Computed values

[HSE03] Al5N2As3 in R3m, at 3 GPa: average DOS within approximately ±0.2 eV of the Fermi level = 0.035 states/eV per atom
[r²SCAN] P₂TaV in P3̄m1: ρλ figure of merit for c-axis transport = 17.46 10⁻¹⁶ Ω m²
[LDA] AgNi₂Ta in P4/mmm, on the lattice of VNi2Ag (remark: doubtful): mean Fermi velocity ⟨vF⟩ = 4.192 10⁵ m/s
[GGA-PBEsol] CCs₂N₂ in C2/m: average electron effective mass = 0.87 m₀